Computed values

[r²SCAN+rVV10] fluorine-doped silicate glass (SiOF) with 7 at% F (Si36F8O68 supercell), one Ar atom (remark: not checked against measurements; the glass is a bond-switching model): energy of solution at the energetically preferred site (w.r.t. the free gas, negative means bound, median of 5 model cells) = -0.26 eV, median of the minimum-energy-site solution energies of 5 cells (ZPVE included, free gas as reference, negative means bound) = -0.25 eV
[r²SCAN on r²SCAN+rVV10 geometries] hydrogenated amorphous silicon carbonitride (SiCN:H) with 39% H (modelled as Si36N22C28H54), one CO molecule (remark: not checked against measurements; the glass is a bond-switching model; for the intact gas, which may also react with the glass): energy of solution at the energetically preferred site (w.r.t. the free gas, negative means bound, median of 5 model cells) = -0.08 eV
[rev-vdW-DF2 on r²SCAN+rVV10 geometries] OSG (SiCOH) with two methyl groups per three Si atoms (modeled as Si27C18O45H54), one Ar atom (remark: not checked against measurements; the glass is a bond-switching model): energy of solution at the energetically preferred site (w.r.t. the free gas, negative means bound, median of 5 model cells) = -0.19 eV
[rev-vdW-DF2 on r²SCAN+rVV10 geometries] amorphous SiO2 (low density), one CH4 molecule (remark: not checked against measurements; the glass is a bond-switching model): energy of solution at the energetically preferred site (w.r.t. the free gas, negative means bound, median of 5 model cells) = -0.28 eV
[r²SCAN on r²SCAN+rVV10 geometries] amorphous Si42C10O64 cell representing H-free SiOC with 9 at.% C, one Cl2 molecule (remark: not checked against measurements; the glass is a bond-switching model; for the intact gas, which may also react with the glass): energy of solution at the energetically preferred site (w.r.t. the free gas, negative means bound, median of 5 model cells) = -0.24 eV
[PBE0-D3(BJ) on r²SCAN+rVV10 geometries] amorphous SiOₓ with x = 1.75 (modelled as Si40O70), one Ar atom (remark: not checked against measurements; the glass is a bond-switching model): energy of solution at the energetically preferred site (w.r.t. the free gas, negative means bound, median of 5 model cells) = -0.24 eV
[r²SCAN+rVV10] organosilica glass (SiCOH) with equimolar CH3 and Si (model composition Si22C22O33H66), one Ar atom (remark: not checked against measurements; the glass is a bond-switching model): energy of solution at the energetically preferred site (w.r.t. the free gas, negative means bound, median of 5 model cells) = -0.18 eV, median of the minimum-energy-site solution energies of 5 cells (ZPVE included, free gas as reference, negative means bound) = -0.17 eV
[r²SCAN+rVV10] hydrogenated amorphous silicon carbide (SiC:H) with 42% H (modelled as Si40C44H60), one Ar atom (remark: not checked against measurements; the glass is a bond-switching model): energy of solution at the energetically preferred site (w.r.t. the free gas, negative means bound, median of 5 model cells) = 0.02 eV, median of the minimum-energy-site solution energies of 5 cells (ZPVE included, free gas as reference, negative means bound) = 0.04 eV
[rev-vdW-DF2 on r²SCAN+rVV10 geometries] organosilicate glass (SiCOH) with CH2 as a quarter of its bridges (modelled as Si32C16O48H32), one CO2 molecule (remark: not checked against measurements; the glass is a bond-switching model): energy of solution at the energetically preferred site (w.r.t. the free gas, negative means bound, median of 5 model cells) = -0.38 eV
[PBE0-D3(BJ) on r²SCAN+rVV10 geometries] glassy HfO2, one H2 molecule (remark: not checked against measurements; a learned potential made the glass; for the intact gas, which may also react with the glass): energy of solution at the energetically preferred site (w.r.t. the free gas, negative means bound, median of 5 model cells) = 0.13 eV
[PBE0-D3(BJ) on r²SCAN+rVV10 geometries] hydrogen-containing amorphous carbon (36 at.% H, cell formula C96H54), one HCl molecule (remark: not checked against measurements; the glass is a bond-switching model; for the intact gas, which may also react with the glass): energy of solution at the energetically preferred site (w.r.t. the free gas, negative means bound, median of 5 model cells) = -0.44 eV
[rev-vdW-DF2 on r²SCAN+rVV10 geometries] organosilica glass (SiCOH) with Si:CH3 = 3:1 (model composition Si30C10O55H30), one CO molecule (remark: not checked against measurements; the glass is a bond-switching model; in some cells a lower site may be missing): energy of solution at the energetically preferred site (w.r.t. the free gas, negative means bound, median of 5 model cells) = -0.24 eV
[rev-vdW-DF2 on r²SCAN+rVV10 geometries] glassy Si4O5N2, one Xe atom (remark: not checked against measurements; a learned potential made the glass): energy of solution at the energetically preferred site (w.r.t. the free gas, negative means bound, median of 5 model cells) = 0.38 eV
[rev-vdW-DF2 on r²SCAN+rVV10 geometries] hydrogenated amorphous silicon carbon nitride (SiCN:H) with 21 at.% H (model composition Si46N32C26H28), one Ne atom (remark: not checked against measurements; the glass is a bond-switching model; in some cells counted from a lower form of the glass): energy of solution at the energetically preferred site (w.r.t. the free gas, negative means bound, median of 5 model cells) = -0.10 eV
[rev-vdW-DF2 on r²SCAN+rVV10 geometries] amorphous InGaZnO4, one He atom (remark: not checked against measurements; a learned potential made the glass): energy of solution at the energetically preferred site (w.r.t. the free gas, negative means bound, median of 5 model cells) = 0.26 eV
[r²SCAN on r²SCAN+rVV10 geometries] amorphous SiOCN containing 11 atomic percent hydrogen (modeled as Si40O40N18C10H14), one N2 molecule (remark: not checked against measurements; the glass is a bond-switching model; for the intact gas, which may also react with the glass): energy of solution at the energetically preferred site (w.r.t. the free gas, negative means bound, median of 5 model cells) = -0.09 eV